Within r2SCAN+rVV10, a free-standing (110) film of 8 cation layers cut from cubic (fluorite, Fm-3m) CeO2 (with 2 HF taken up on each face per 42 Å² cell) (remark: not checked against measurements; sensitive to the arrangement of H) is found to have a cation layer 1–2 spacing (numbering from the higher-E_vac side) of 1.903 angstrom, a cation layer 2–3 spacing (numbering from the higher-E_vac side) of 1.929 angstrom, a cation layer 3–4 spacing (numbering from the higher-E_vac side) of 1.916 angstrom, a cation layer 4–5 spacing (numbering from the higher-E_vac side) of 1.927 angstrom, a cation layer 5–6 spacing (numbering from the higher-E_vac side) of 1.901 angstrom and a cation layer 6–7 spacing (numbering from the higher-E_vac side) of 1.967 angstrom. Within r2SCAN+rVV10, an isolated slab with 8 metal-atom layers built from bulk P42/nmc ZrO2 in the (101) orientation ((a, b, c) = (3.6, 3.6, 5.2) Å for indexing, 2:1 F-for-O exchange on both faces, 4 O replaced per face per 45 Å² cell) (remark: not checked against measurements; it may have no barrier to the lower form; only metastable) is found to have a cation layer 1–2 spacing (numbering from the higher-E_vac side) of 3.091 angstrom, a cation layer 2–3 spacing (numbering from the higher-E_vac side) of 2.981 angstrom, a cation layer 3–4 spacing (numbering from the higher-E_vac side) of 2.963 angstrom, a cation layer 4–5 spacing (numbering from the higher-E_vac side) of 2.961 angstrom, a cation layer 5–6 spacing (numbering from the higher-E_vac side) of 2.973 angstrom and a cation layer 6–7 spacing (numbering from the higher-E_vac side) of 2.987 angstrom. an isolated slab with 6 metal-atom layers built from bulk P42/nmc Hf0.5Zr0.5O2 in the (001) orientation (3.6 x 3.6 x 5.2 Å reference cell for hkl, interleaved Hf and Zr planes, top and bottom surfaces each with 2 HCl adsorbed per 26 Å² cell) was studied in r2SCAN+rVV10 (remark: not checked against measurements), where its out-of-plane distance between metal-ion layers 1 and 2, numbered from each free surface and averaged over the two equals 2.563 angstrom, its out-of-plane distance between metal-ion layers 2 and 3, numbered from each free surface and averaged over the two equals 2.592 angstrom and its out-of-plane distance between metal-ion layers 3 and 4, numbered from each free surface and averaged over the two equals 2.592 angstrom. Within r2SCAN+rVV10, an isolated slab of 6 cation layers cleaved from bulk rutile SnO2 (P42/mnm) along the (100) plane (2 adsorbed NH3 per face in a 2×1 cell (30 Å²)) (remark: not checked against measurements) is found to have an out-of-plane distance between metal-ion layers 1 and 2, numbered from each free surface and averaged over the two of 2.398 angstrom, an out-of-plane distance between metal-ion layers 2 and 3, numbered from each free surface and averaged over the two of 2.376 angstrom and an out-of-plane distance between metal-ion layers 3 and 4, numbered from each free surface and averaged over the two of 2.377 angstrom. Within r2SCAN+rVV10, a freestanding MgO thin film with (100) surfaces and 8 cation layers derived from the Fm-3m rocksalt structure (bare slab, in-plane cell relaxed, areas from the unrelaxed cell) (remark: not checked against measurements) is found to have an out-of-plane distance between metal-ion layers 1 and 2, numbered from each free surface and averaged over the two of 2.086 angstrom, an out-of-plane distance between metal-ion layers 2 and 3, numbered from each free surface and averaged over the two of 2.110 angstrom, an out-of-plane distance between metal-ion layers 3 and 4, numbered from each free surface and averaged over the two of 2.104 angstrom and an out-of-plane distance between metal-ion layers 4 and 5, numbered from each free surface and averaged over the two of 2.106 angstrom. Within r2SCAN+rVV10, a free-standing HfO2 slab (parent phase: polar orthorhombic Pca21, orientation: (101), cation layers: 8) (polarization along c, 1 OH⁻ adsorbed on the positive surface and 1 H⁺ on the negative surface per 36 Å² cell) (remark: not checked against measurements) is found to have a cation layer 1–2 spacing (numbering from the +P face) of 1.639 angstrom, a cation layer 2–3 spacing (numbering from the +P face) of 1.837 angstrom, a cation layer 3–4 spacing (numbering from the +P face) of 1.816 angstrom, a cation layer 4–5 spacing (numbering from the +P face) of 1.820 angstrom, a cation layer 5–6 spacing (numbering from the +P face) of 1.781 angstrom and a cation layer 6–7 spacing (numbering from the +P face) of 1.912 angstrom. a freestanding TiO2 thin film with (100) surfaces and 8 cation layers derived from the orthorhombic α-PbO2-type structure (Pbcn) (bare slab, Miller indices for a 4.5 × 5.5 × 4.9 Å cell) was studied in r2SCAN+rVV10 (remark: not checked against measurements), where its out-of-plane distance between metal-ion layers 1 and 2, numbered from each free surface and averaged over the two equals 2.240 angstrom, its out-of-plane distance between metal-ion layers 2 and 3, numbered from each free surface and averaged over the two equals 2.259 angstrom, its out-of-plane distance between metal-ion layers 3 and 4, numbered from each free surface and averaged over the two equals 2.266 angstrom and its out-of-plane distance between metal-ion layers 4 and 5, numbered from each free surface and averaged over the two equals 2.266 angstrom. an isolated AlN(10-10) slab of 6 cation planes built from the P6_3mc wurtzite phase (2 adsorbed HCl per face in a 2×1 cell (31 Å²)) was studied in r2SCAN+rVV10 (remark: not checked against measurements), where its out-of-plane distance between metal-ion layers 1 and 2, numbered from each free surface and averaged over the two equals 2.694 angstrom, its out-of-plane distance between metal-ion layers 2 and 3, numbered from each free surface and averaged over the two equals 2.687 angstrom and its out-of-plane distance between metal-ion layers 3 and 4, numbered from each free surface and averaged over the two equals 2.687 angstrom. Within r2SCAN+rVV10, an isolated slab of 12 cation layers cleaved from bulk α-Al2O3 (corundum, R-3c) along the (10-10) plane (top and bottom surfaces each with 9 H2O added per 62 Å², Miller indices of the 4.8 × 4.8 × 13.0 Å cell) (remark: not checked against measurements) is found to have an out-of-plane distance between metal-ion layers 1 and 2, numbered from each free surface and averaged over the two of 1.409 angstrom, an out-of-plane distance between metal-ion layers 2 and 3, numbered from each free surface and averaged over the two of 1.352 angstrom, an out-of-plane distance between metal-ion layers 3 and 4, numbered from each free surface and averaged over the two of 1.383 angstrom, an out-of-plane distance between metal-ion layers 4 and 5, numbered from each free surface and averaged over the two of 1.365 angstrom, an out-of-plane distance between metal-ion layers 5 and 6, numbered from each free surface and averaged over the two of 1.375 angstrom and an out-of-plane distance between metal-ion layers 6 and 7, numbered from each free surface and averaged over the two of 1.369 angstrom. Within r2SCAN+rVV10, a free-standing (100) film of 8 cation layers cut from body-centred tetragonal (P42/mnm) ZnO (bare slab, Miller indices for a 5.5 × 5.5 × 3.3 Å cell) (remark: not checked against measurements) is found to have an out-of-plane distance between metal-ion layers 1 and 2, numbered from each free surface and averaged over the two of 2.620 angstrom, an out-of-plane distance between metal-ion layers 2 and 3, numbered from each free surface and averaged over the two of 2.721 angstrom, an out-of-plane distance between metal-ion layers 3 and 4, numbered from each free surface and averaged over the two of 2.743 angstrom and an out-of-plane distance between metal-ion layers 4 and 5, numbered from each free surface and averaged over the two of 2.744 angstrom.